Relaxed structures from a DFT study of C at the Σ5 (310)[001] symmetric tilt grain boundary in bcc Ta

They can include metastable forms and reference structures, such as a clean host or a free molecule. Learned potentials proposed many of the starting structures, and made any amorphous part.

A periodic cell (CTa152), relaxed in r2SCAN with the first 24 atoms held:
153
Lattice="9.9145 0 0 -3.3048 10.4508 0 0 0 27.0863" pbc="T T T"
Ta 5.351 3.346 0.003
Ta 3.698 8.571 0.003
Ta 8.88 0.221 0.756
Ta 2.652 3.876 0.762
Ta 7.227 5.446 0.756
Ta 1 9.101 0.762
Ta 0.131 5.196 1.032
Ta -1.521 10.422 1.032
Ta 4.112 1.633 1.996
Ta 0.39 2.349 1.955
Ta 2.46 6.859 1.996
Ta -1.262 7.575 1.955
Ta 3.286 4.246 25.09
Ta -0.436 4.962 25.131
Ta 1.633 9.471 25.09
Ta -2.088 10.188 25.131
Ta 0.958 2.584 26.054
Ta -0.695 7.809 26.054
Ta 3.478 1.263 26.324
Ta 8.053 2.833 26.33
Ta 1.826 6.488 26.324
Ta 6.401 8.059 26.33
Ta 6.177 0.733 27.083
Ta 4.524 5.959 27.083
Ta 7.127 2.408 2.049
Ta 5.477 7.637 2.048
Ta 5.135 4.54 2.743
Ta 3.479 9.765 2.743
Ta -1.275 4.449 3.17
Ta -2.927 9.676 3.172
Ta 2.111 4.323 3.303
Ta 0.46 9.549 3.303
Ta 2.075 1.285 4.12
Ta 8.655 1.284 4.101
Ta 0.422 6.515 4.12
Ta 7.002 6.511 4.097
Ta 5.458 1.307 4.275
Ta 3.81 6.535 4.273
Ta 7.036 3.42 5.134
Ta 5.381 8.648 5.137
Ta 0.406 3.342 5.236
Ta 3.791 3.341 5.22
Ta -1.251 8.567 5.233
Ta 2.138 8.571 5.226
Ta 0.435 0.249 6.236
Ta 7.053 0.26 6.238
Ta -1.217 5.485 6.223
Ta 5.401 5.487 6.234
Ta 3.707 0.222 6.263
Ta 2.066 5.45 6.261
Ta 2.086 2.326 7.294
Ta 8.7 2.33 7.309
Ta 5.419 2.366 7.263
Ta 0.43 7.555 7.293
Ta 3.773 7.594 7.277
Ta 7.044 7.561 7.299
Ta 3.699 4.471 8.313
Ta 7.066 4.479 8.278
Ta 2.031 9.688 8.314
Ta 5.419 9.685 8.304
Ta 0.472 4.401 8.371
Ta -1.209 9.605 8.401
Ta 3.677 1.285 9.252
Ta 2.043 6.522 9.256
Ta 0.491 1.279 9.421
Ta 7.016 1.273 9.412
Ta -1.179 6.541 9.406
Ta 5.399 6.531 9.413
Ta 8.722 3.308 10.232
Ta 5.379 3.501 10.254
Ta 3.704 8.713 10.261
Ta 7.081 8.586 10.377
Ta 2.356 3.277 10.783
Ta 0.695 8.504 10.8
Ta 0.375 5.386 11.435
Ta 2 0.182 11.485
Ta 8.737 0.234 11.566
Ta 4.968 0.958 11.564
Ta 7.143 5.432 11.588
Ta 3.385 6.186 11.559
C -1.154 4.101 12.269
Ta 7.266 2.548 12.514
Ta 5.657 7.865 12.545
Ta 0.229 2.401 12.719
Ta 4.813 3.932 12.832
Ta -1.45 7.64 12.783
Ta 3.132 9.201 12.808
Ta 1.241 7.082 13.546
Ta 2.902 1.871 13.558
Ta 2.109 4.483 13.553
Ta 0.414 9.697 13.564
Ta -0.692 4.944 14.217
Ta 3.93 6.568 14.325
Ta -2.298 10.227 14.287
Ta 5.556 1.31 14.364
Ta 8.122 0.081 14.568
Ta 6.434 5.3 14.597
Ta 6.165 8.11 15.516
Ta 1.061 2.784 15.556
Ta 7.795 2.857 15.58
Ta 4.129 3.552 15.579
Ta -0.56 8.018 15.592
Ta 2.473 8.786 15.553
Ta 3.068 0.679 16.313
Ta 1.424 5.896 16.297
Ta 9.509 0.753 16.741
Ta 7.838 5.991 16.739
Ta 6.128 0.874 16.888
Ta 4.461 6.116 16.866
Ta -0.416 3.921 17.653
Ta 6.151 3.94 17.704
Ta -2.067 9.145 17.654
Ta 4.509 9.146 17.688
Ta 2.762 3.902 17.821
Ta 1.123 9.128 17.82
Ta 1.218 1.784 18.693
Ta -0.439 7.014 18.685
Ta 4.447 1.872 18.782
Ta 7.843 1.882 18.797
Ta 2.794 7.091 18.776
Ta 6.188 7.1 18.798
Ta 1.196 4.946 19.788
Ta 4.54 4.993 19.823
Ta 7.823 4.963 19.791
Ta -0.452 10.171 19.786
Ta 2.892 10.214 19.819
Ta 6.171 10.188 19.791
Ta 2.837 2.84 20.826
Ta 1.183 8.065 20.821
Ta -0.434 2.873 20.86
Ta 6.186 2.887 20.858
Ta -2.087 8.101 20.855
Ta 4.535 8.11 20.854
Ta 1.195 0.733 21.855
Ta 4.584 0.738 21.862
Ta -0.459 5.96 21.852
Ta 2.931 5.964 21.863
Ta 7.827 0.82 21.955
Ta 6.174 6.046 21.957
Ta 4.607 3.928 22.809
Ta 2.955 9.153 22.805
Ta 1.225 3.903 22.964
Ta 7.806 3.903 22.991
Ta -0.425 9.128 22.965
Ta 6.152 9.129 22.99
Ta 2.92 1.716 23.783
Ta 1.269 6.942 23.781
Ta -0.465 1.84 23.918
Ta -2.116 7.067 23.918
Ta 5.947 1.931 24.341
Ta 4.294 7.157 24.342
Ta 6.292 5.024 25.038
Ta 4.639 10.248 25.038

A periodic cell (CTa152), relaxed in r2SCAN with the first 24 atoms held:
153
Lattice="9.9145 0 0 -3.3048 10.4508 0 0 0 27.0863" pbc="T T T"
Ta 5.351 3.346 0.003
Ta 3.698 8.571 0.003
Ta 8.88 0.221 0.756
Ta 2.652 3.876 0.762
Ta 7.227 5.446 0.756
Ta 1 9.101 0.762
Ta 0.131 5.196 1.032
Ta -1.521 10.422 1.032
Ta 4.112 1.633 1.996
Ta 0.39 2.349 1.955
Ta 2.46 6.859 1.996
Ta -1.262 7.575 1.955
Ta 3.286 4.246 25.09
Ta -0.436 4.962 25.131
Ta 1.633 9.471 25.09
Ta -2.088 10.188 25.131
Ta 0.958 2.584 26.054
Ta -0.695 7.809 26.054
Ta 3.478 1.263 26.324
Ta 8.053 2.833 26.33
Ta 1.826 6.488 26.324
Ta 6.401 8.059 26.33
Ta 6.177 0.733 27.083
Ta 4.524 5.959 27.083
Ta 7.121 2.401 2.05
Ta 5.47 7.629 2.057
Ta 5.126 4.537 2.736
Ta 3.473 9.76 2.744
Ta -1.281 4.438 3.17
Ta -2.929 9.664 3.175
Ta 2.104 4.316 3.3
Ta 0.457 9.538 3.31
Ta 2.064 1.263 4.129
Ta 8.647 1.267 4.099
Ta 0.414 6.505 4.123
Ta 7.002 6.5 4.106
Ta 5.452 1.285 4.287
Ta 3.792 6.518 4.282
Ta 7.029 3.4 5.131
Ta 0.392 3.313 5.224
Ta 3.775 3.315 5.228
Ta 2.126 8.55 5.244
Ta 5.374 8.624 5.153
Ta -1.261 8.55 5.256
Ta 7.046 0.219 6.246
Ta 2.024 5.433 6.244
Ta -1.232 5.463 6.235
Ta 5.4 5.465 6.204
Ta 0.417 0.218 6.25
Ta 3.697 0.178 6.273
Ta 2.054 2.264 7.31
Ta 5.41 2.293 7.259
Ta 8.693 2.32 7.296
Ta 0.412 7.529 7.302
Ta 7.016 7.53 7.33
Ta 3.772 7.552 7.294
Ta 3.708 4.346 8.161
Ta 7.072 4.46 8.288
Ta 2.008 9.642 8.345
Ta 5.41 9.644 8.326
Ta 0.428 4.361 8.382
Ta -1.225 9.588 8.427
Ta 2.101 6.384 9.268
Ta 3.619 1.249 9.358
Ta 7.088 1.261 9.371
Ta -1.185 6.552 9.383
Ta 0.426 1.269 9.459
Ta 5.254 6.378 9.632
Ta 5.405 3.35 10.179
C 3.761 4.948 10.32
Ta 3.687 8.761 10.302
Ta 8.74 3.323 10.367
Ta 7.047 8.586 10.417
Ta 2.209 3.485 10.675
Ta 0.664 8.475 10.875
Ta 5.232 0.667 11.441
Ta 1.946 0.202 11.504
Ta 0.217 5.479 11.535
Ta 7.236 5.46 11.55
Ta 8.677 0.257 11.64
Ta 2.927 6.468 11.738
Ta 4.7 4.496 12.462
Ta 5.548 7.665 12.479
Ta 7.162 2.831 12.572
Ta 0.178 2.425 12.785
Ta -1.572 7.728 12.892
Ta 3.119 9.1 12.946
Ta 3 2.002 13.335
Ta 1.997 4.513 13.587
Ta 0.407 9.796 13.567
Ta 1.08 7.159 13.706
Ta 5.638 1.346 14.245
Ta -2.27 10.355 14.29
Ta -0.68 5.019 14.356
Ta 3.811 6.555 14.395
Ta 6.442 5.389 14.497
Ta 8.122 0.152 14.583
Ta 4.228 3.592 15.433
Ta 6.109 8.184 15.442
Ta 7.845 2.94 15.528
Ta 1.16 2.819 15.56
Ta 2.472 8.842 15.639
Ta -0.612 8.14 15.652
Ta 3.126 0.774 16.243
Ta 1.375 5.956 16.398
Ta 9.529 0.846 16.715
Ta 7.835 6.051 16.719
Ta 6.114 0.979 16.826
Ta 4.537 6.147 16.873
Ta -0.408 3.977 17.65
Ta 2.829 3.955 17.745
Ta 6.189 3.984 17.673
Ta -2.08 9.228 17.658
Ta 4.52 9.222 17.679
Ta 1.114 9.21 17.847
Ta 1.251 1.857 18.667
Ta -0.436 7.058 18.693
Ta 4.468 1.933 18.768
Ta 7.859 1.93 18.784
Ta 2.811 7.141 18.761
Ta 6.2 7.143 18.794
Ta 1.224 4.987 19.754
Ta 4.554 5.026 19.799
Ta 7.836 5.006 19.79
Ta -0.447 10.226 19.798
Ta 6.181 10.236 19.778
Ta 2.907 10.265 19.814
Ta -0.417 2.917 20.843
Ta 2.849 2.881 20.814
Ta 1.196 8.104 20.822
Ta 4.539 8.145 20.844
Ta 6.2 2.927 20.851
Ta -2.08 8.137 20.856
Ta 1.201 0.768 21.849
Ta -0.447 5.992 21.843
Ta 2.94 5.994 21.849
Ta 4.597 0.772 21.855
Ta 7.837 0.851 21.946
Ta 6.178 6.075 21.953
Ta 4.615 3.953 22.803
Ta 2.966 9.177 22.804
Ta 1.235 3.929 22.956
Ta 7.814 3.927 22.986
Ta 6.158 9.15 22.986
Ta -0.419 9.154 22.965
Ta 2.928 1.73 23.779
Ta 1.274 6.952 23.779
Ta -0.456 1.858 23.909
Ta -2.113 7.082 23.914
Ta 5.948 1.944 24.34
Ta 4.296 7.169 24.34
Ta 6.297 5.033 25.038
Ta 4.646 10.259 25.038

A periodic cell (CTa152), relaxed in r2SCAN with the first 24 atoms held:
153
Lattice="9.9145 0 0 -3.3048 10.4508 0 0 0 27.0863" pbc="T T T"
Ta 5.351 3.346 0.003
Ta 3.698 8.571 0.003
Ta 8.88 0.221 0.756
Ta 2.652 3.876 0.762
Ta 7.227 5.446 0.756
Ta 1 9.101 0.762
Ta 0.131 5.196 1.032
Ta -1.521 10.422 1.032
Ta 4.112 1.633 1.996
Ta 0.39 2.349 1.955
Ta 2.46 6.859 1.996
Ta -1.262 7.575 1.955
Ta 3.286 4.246 25.09
Ta -0.436 4.962 25.131
Ta 1.633 9.471 25.09
Ta -2.088 10.188 25.131
Ta 0.958 2.584 26.054
Ta -0.695 7.809 26.054
Ta 3.478 1.263 26.324
Ta 8.053 2.833 26.33
Ta 1.826 6.488 26.324
Ta 6.401 8.059 26.33
Ta 6.177 0.733 27.083
Ta 4.524 5.959 27.083
Ta 7.129 2.419 2.048
Ta 5.473 7.642 2.047
Ta 3.474 9.781 2.744
Ta 5.127 4.546 2.751
Ta -1.275 4.461 3.181
Ta -2.933 9.69 3.172
Ta 2.103 4.33 3.314
Ta 0.45 9.572 3.301
Ta 2.063 1.321 4.138
Ta 8.652 1.309 4.104
Ta 0.413 6.526 4.125
Ta 6.989 6.518 4.097
Ta 5.446 1.347 4.277
Ta 3.793 6.546 4.279
Ta 7.017 3.447 5.15
Ta 5.371 8.673 5.123
Ta -1.276 8.592 5.217
Ta 2.127 8.603 5.203
Ta 0.386 3.371 5.264
Ta 3.772 3.385 5.256
Ta 0.419 0.281 6.244
Ta 7.042 0.307 6.221
Ta -1.252 5.486 6.237
Ta 5.378 5.513 6.246
Ta 3.688 0.26 6.26
Ta 2.037 5.489 6.269
Ta 0.35 7.603 7.226
Ta 3.775 7.659 7.231
Ta 2.046 2.343 7.328
Ta 5.41 2.399 7.288
Ta 8.68 2.365 7.321
Ta 7.03 7.588 7.301
Ta 7.043 4.494 8.317
Ta 2.04 9.748 8.299
Ta 5.396 9.744 8.299
Ta 3.583 4.541 8.434
Ta -1.232 9.647 8.403
Ta 0.496 4.438 8.489
Ta 1.984 6.89 9.207
Ta 3.67 1.282 9.271
Ta 0.429 1.294 9.449
Ta 7.028 1.354 9.429
Ta -1.227 6.543 9.443
Ta 5.394 6.593 9.387
C 2.038 4.932 9.995
Ta 5.359 3.498 10.264
Ta 3.734 8.802 10.281
Ta 8.685 3.384 10.409
Ta 7.087 8.595 10.375
Ta 0.553 8.606 10.793
Ta 2.339 3.055 10.934
Ta 0.393 5.39 11.404
Ta 3.473 5.92 11.379
Ta 1.93 0.115 11.571
Ta 8.665 0.271 11.597
Ta 4.955 0.92 11.598
Ta 6.924 5.498 11.633
Ta 5.678 7.97 12.546
Ta 7.295 2.682 12.57
Ta 4.718 3.768 12.832
Ta -1.439 7.559 12.802
Ta 3.138 9.121 12.821
Ta 0.159 2.327 12.859
Ta 1.284 7.03 13.487
Ta 2.868 1.765 13.639
Ta 2.05 4.405 13.554
Ta 0.463 9.636 13.627
Ta 4.006 6.398 14.181
Ta 5.608 1.321 14.347
Ta -0.641 4.963 14.266
Ta -2.27 10.117 14.374
Ta 8.15 0.081 14.557
Ta 6.476 5.16 14.568
Ta 7.867 2.833 15.547
Ta 6.159 8.045 15.507
Ta 2.651 8.636 15.545
Ta 1.102 2.779 15.64
Ta 4.101 3.54 15.58
Ta -0.497 7.931 15.596
Ta 1.495 5.843 16.259
Ta 3.076 0.655 16.389
Ta 9.549 0.727 16.748
Ta 7.868 5.956 16.719
Ta 4.469 6.105 16.803
Ta 6.167 0.82 16.861
Ta -2.041 9.099 17.646
Ta -0.393 3.906 17.674
Ta 6.175 3.907 17.676
Ta 4.563 9.135 17.696
Ta 1.178 9.085 17.767
Ta 2.802 3.884 17.858
Ta 1.241 1.753 18.702
Ta -0.409 6.992 18.677
Ta 4.492 1.842 18.773
Ta 7.867 1.847 18.798
Ta 2.835 7.074 18.759
Ta 6.21 7.065 18.78
Ta 1.217 4.934 19.8
Ta 7.84 4.936 19.787
Ta 4.571 4.974 19.818
Ta -0.415 10.142 19.764
Ta 2.908 10.184 19.808
Ta 6.198 10.159 19.796
Ta 2.86 2.821 20.825
Ta 1.208 8.045 20.817
Ta -2.064 8.081 20.846
Ta -0.419 2.855 20.862
Ta 6.205 2.863 20.853
Ta 4.555 8.089 20.853
Ta -0.445 5.949 21.85
Ta 1.216 0.717 21.85
Ta 4.599 0.719 21.856
Ta 2.947 5.951 21.86
Ta 7.841 0.8 21.954
Ta 6.194 6.029 21.951
Ta 4.619 3.914 22.808
Ta 2.967 9.139 22.808
Ta 1.238 3.896 22.965
Ta 7.816 3.891 22.988
Ta -0.414 9.117 22.955
Ta 6.166 9.117 22.988
Ta 2.93 1.707 23.779
Ta 1.278 6.933 23.779
Ta -0.457 1.833 23.917
Ta -2.107 7.06 23.915
Ta 5.952 1.924 24.342
Ta 4.301 7.149 24.341
Ta 6.296 5.019 25.035
Ta 4.644 10.245 25.037

A periodic cell (CTa152), relaxed in r2SCAN with the first 24 atoms held:
153
Lattice="9.9145 0 0 -3.3048 10.4508 0 0 0 27.0863" pbc="T T T"
Ta 5.351 3.346 0.003
Ta 3.698 8.571 0.003
Ta 8.88 0.221 0.756
Ta 2.652 3.876 0.762
Ta 7.227 5.446 0.756
Ta 1 9.101 0.762
Ta 0.131 5.196 1.032
Ta -1.521 10.422 1.032
Ta 4.112 1.633 1.996
Ta 0.39 2.349 1.955
Ta 2.46 6.859 1.996
Ta -1.262 7.575 1.955
Ta 3.286 4.246 25.09
Ta -0.436 4.962 25.131
Ta 1.633 9.471 25.09
Ta -2.088 10.188 25.131
Ta 0.958 2.584 26.054
Ta -0.695 7.809 26.054
Ta 3.478 1.263 26.324
Ta 8.053 2.833 26.33
Ta 1.826 6.488 26.324
Ta 6.401 8.059 26.33
Ta 6.177 0.733 27.083
Ta 4.524 5.959 27.083
Ta 7.122 2.402 2.05
Ta 5.471 7.631 2.052
Ta 5.131 4.544 2.747
Ta 3.478 9.755 2.744
Ta -1.291 4.449 3.168
Ta -2.937 9.663 3.167
Ta 2.1 4.333 3.292
Ta 0.458 9.534 3.302
Ta 2.065 1.278 4.106
Ta 8.632 1.268 4.085
Ta 0.41 6.505 4.134
Ta 6.996 6.504 4.114
Ta 5.46 1.288 4.267
Ta 3.798 6.535 4.29
Ta 7.022 3.42 5.145
Ta 0.341 3.362 5.179
Ta 3.828 3.359 5.161
Ta -1.25 8.537 5.241
Ta 2.127 8.555 5.248
Ta 5.362 8.632 5.154
Ta 0.383 0.199 6.2
Ta 3.739 0.172 6.244
Ta 7.037 0.257 6.25
Ta 2.042 5.439 6.26
Ta -1.24 5.482 6.26
Ta 5.397 5.493 6.253
Ta 2.051 2.249 7.003
Ta 8.675 2.326 7.308
Ta 5.421 2.366 7.27
Ta 0.426 7.526 7.342
Ta 3.756 7.571 7.311
Ta 7.04 7.555 7.326
Ta 7.057 4.473 8.334
Ta 2.024 9.682 8.334
Ta 5.402 9.705 8.305
Ta 0.498 4.351 8.446
Ta 3.613 4.402 8.356
Ta -1.204 9.611 8.386
C 2.071 2.925 9.003
Ta 3.608 1.368 9.195
Ta 0.504 1.388 9.391
Ta 2.016 6.524 9.355
Ta 5.412 6.539 9.445
Ta 7.009 1.305 9.457
Ta -1.201 6.536 9.485
Ta 3.736 8.708 10.236
Ta 5.364 3.558 10.321
Ta 8.706 3.396 10.421
Ta 7.097 8.621 10.361
Ta 0.616 8.564 10.76
Ta 2.382 3.35 11.048
Ta 1.925 0.249 11.518
Ta 8.742 0.269 11.584
Ta 4.857 1.056 11.568
Ta 0.343 5.435 11.562
Ta 7.04 5.507 11.63
Ta 3.447 6.147 11.61
Ta 7.287 2.544 12.534
Ta 5.676 8.015 12.557
Ta 3.103 9.286 12.736
Ta 0.178 2.456 12.849
Ta -1.429 7.606 12.781
Ta 4.83 3.898 12.929
Ta 0.381 9.707 13.526
Ta 2.866 1.891 13.639
Ta 1.285 7.133 13.551
Ta 2.135 4.548 13.72
Ta 5.549 1.243 14.307
Ta 3.995 6.719 14.342
Ta -2.312 10.238 14.303
Ta -0.605 5.039 14.351
Ta 8.113 0.053 14.575
Ta 6.495 5.402 14.576
Ta 7.768 2.921 15.476
Ta 2.432 8.869 15.537
Ta 1.078 2.803 15.636
Ta 4.294 3.458 15.648
Ta -0.544 8.049 15.594
Ta 6.224 8.132 15.558
Ta 3.111 0.658 16.306
Ta 1.403 5.996 16.387
Ta 9.495 0.779 16.742
Ta 7.895 6.018 16.75
Ta 6.144 0.933 16.867
Ta 4.483 6.113 16.862
Ta -0.41 3.943 17.66
Ta 6.204 3.967 17.718
Ta -2.051 9.176 17.677
Ta 4.516 9.173 17.682
Ta 2.787 3.929 17.789
Ta 1.146 9.151 17.85
Ta 1.229 1.811 18.695
Ta -0.412 7.034 18.708
Ta 4.466 1.895 18.777
Ta 7.856 1.885 18.806
Ta 2.828 7.12 18.785
Ta 6.203 7.121 18.802
Ta 1.227 4.962 19.781
Ta 4.549 5.005 19.819
Ta 7.839 4.981 19.799
Ta -0.444 10.194 19.799
Ta 2.913 10.237 19.826
Ta 6.183 10.198 19.797
Ta 2.852 2.853 20.829
Ta 1.198 8.082 20.831
Ta -0.419 2.89 20.857
Ta 6.197 2.898 20.861
Ta -2.078 8.113 20.865
Ta 4.548 8.123 20.86
Ta 1.202 0.751 21.855
Ta 4.595 0.752 21.867
Ta -0.446 5.968 21.857
Ta 2.944 5.973 21.864
Ta 7.837 0.831 21.962
Ta 6.181 6.053 21.959
Ta 4.617 3.936 22.813
Ta 2.963 9.161 22.811
Ta 1.234 3.912 22.964
Ta 7.813 3.911 22.994
Ta -0.419 9.139 22.969
Ta 6.16 9.137 22.992
Ta 2.927 1.72 23.784
Ta 1.273 6.946 23.782
Ta -0.459 1.847 23.919
Ta -2.112 7.072 23.918
Ta 5.953 1.934 24.341
Ta 4.298 7.16 24.344
Ta 6.297 5.028 25.042
Ta 4.644 10.251 25.039

A periodic cell (CTa152), relaxed in r2SCAN with the first 24 atoms held:
153
Lattice="9.9145 0 0 -3.3048 10.4508 0 0 0 27.0863" pbc="T T T"
Ta 5.351 3.346 0.003
Ta 3.698 8.571 0.003
Ta 8.88 0.221 0.756
Ta 2.652 3.876 0.762
Ta 7.227 5.446 0.756
Ta 1 9.101 0.762
Ta 0.131 5.196 1.032
Ta -1.521 10.422 1.032
Ta 4.112 1.633 1.996
Ta 0.39 2.349 1.955
Ta 2.46 6.859 1.996
Ta -1.262 7.575 1.955
Ta 3.286 4.246 25.09
Ta -0.436 4.962 25.131
Ta 1.633 9.471 25.09
Ta -2.088 10.188 25.131
Ta 0.958 2.584 26.054
Ta -0.695 7.809 26.054
Ta 3.478 1.263 26.324
Ta 8.053 2.833 26.33
Ta 1.826 6.488 26.324
Ta 6.401 8.059 26.33
Ta 6.177 0.733 27.083
Ta 4.524 5.959 27.083
Ta 5.475 7.643 2.049
Ta 7.121 2.412 2.051
Ta 5.124 4.551 2.746
Ta 3.474 9.777 2.749
Ta -1.284 4.46 3.17
Ta -2.928 9.688 3.179
Ta 2.105 4.335 3.307
Ta 0.452 9.555 3.308
Ta 2.068 1.302 4.132
Ta 8.648 1.301 4.102
Ta 0.414 6.53 4.126
Ta 6.992 6.527 4.103
Ta 5.443 1.323 4.286
Ta 3.799 6.557 4.282
Ta 7.014 3.445 5.131
Ta 5.376 8.669 5.149
Ta 0.385 3.365 5.237
Ta 3.772 3.364 5.234
Ta -1.261 8.592 5.248
Ta 2.128 8.593 5.237
Ta 0.423 0.279 6.246
Ta 7.046 0.282 6.234
Ta -1.247 5.511 6.238
Ta 5.38 5.52 6.24
Ta 3.701 0.24 6.292
Ta 2.034 5.477 6.266
Ta 2.049 2.357 7.311
Ta 5.398 2.394 7.275
Ta 8.678 2.372 7.294
Ta 0.403 7.586 7.309
Ta 3.75 7.624 7.282
Ta 7.028 7.602 7.318
Ta 3.651 4.515 8.31
Ta 7.032 4.522 8.295
Ta 2.066 9.705 8.347
Ta 5.409 9.73 8.328
Ta 0.385 4.432 8.383
Ta -1.208 9.652 8.432
Ta 3.721 1.282 9.269
Ta 1.956 6.537 9.281
Ta 0.448 1.325 9.436
Ta 7.068 1.336 9.388
Ta -1.235 6.578 9.45
Ta 5.37 6.583 9.416
Ta 5.309 3.448 10.215
Ta 8.685 3.393 10.344
Ta 3.69 8.735 10.326
Ta 7.1 8.671 10.416
Ta 2.162 3.372 10.688
Ta 0.695 8.517 10.874
C 3.734 2.102 11.366
Ta 2.167 0.264 11.467
Ta 0.192 5.433 11.51
Ta 3.322 6.077 11.494
Ta 8.677 0.272 11.564
Ta 5.333 0.728 11.639
Ta 6.904 5.489 11.616
Ta 5.687 7.897 12.531
Ta 7.367 2.831 12.612
Ta 4.663 3.763 12.726
Ta 0.2 2.332 12.765
Ta -1.429 7.634 12.793
Ta 3.241 8.939 12.948
Ta 2.925 1.813 13.52
Ta 1.983 4.423 13.512
Ta 1.253 7.037 13.557
Ta 0.56 9.69 13.715
Ta 3.984 6.312 14.19
Ta -0.693 4.984 14.281
Ta -2.25 10.179 14.261
Ta 5.666 1.486 14.386
Ta 8.154 0.165 14.488
Ta 6.441 5.119 14.579
Ta 4.028 3.571 15.539
Ta 6.113 8.083 15.458
Ta 1.092 2.768 15.59
Ta 7.903 2.831 15.593
Ta -0.552 7.963 15.587
Ta 2.788 8.457 15.649
Ta 1.483 5.82 16.253
Ta 3.015 0.727 16.402
Ta 9.56 0.72 16.719
Ta 7.846 5.957 16.727
Ta 4.494 6.094 16.817
Ta 6.157 0.794 16.856
Ta -2.055 9.109 17.628
Ta -0.39 3.907 17.68
Ta 6.155 3.89 17.665
Ta 1.155 9.11 17.703
Ta 4.583 9.143 17.709
Ta 2.79 3.884 17.859
Ta 1.237 1.755 18.695
Ta -0.407 7.007 18.67
Ta 2.826 7.082 18.741
Ta 4.483 1.847 18.764
Ta 7.862 1.848 18.79
Ta 6.207 7.066 18.784
Ta -0.411 10.148 19.745
Ta 1.207 4.94 19.796
Ta 7.837 4.937 19.784
Ta 4.57 4.978 19.818
Ta 2.892 10.187 19.792
Ta 6.195 10.169 19.788
Ta 2.854 2.826 20.822
Ta 1.202 8.049 20.813
Ta -2.064 8.087 20.841
Ta 4.549 8.092 20.85
Ta -0.424 2.855 20.859
Ta 6.201 2.864 20.851
Ta 1.214 0.718 21.847
Ta 4.596 0.722 21.848
Ta -0.448 5.955 21.844
Ta 7.834 0.801 21.947
Ta 2.942 5.957 21.853
Ta 6.194 6.033 21.953
Ta 4.615 3.917 22.803
Ta 2.963 9.142 22.802
Ta -0.415 9.122 22.949
Ta 1.235 3.899 22.963
Ta 7.814 3.893 22.985
Ta 6.164 9.12 22.987
Ta 2.928 1.709 23.777
Ta 1.276 6.934 23.779
Ta -0.46 1.833 23.915
Ta -2.108 7.062 23.913
Ta 5.949 1.926 24.341
Ta 4.3 7.151 24.337
Ta 6.295 5.02 25.033
Ta 4.644 10.246 25.037
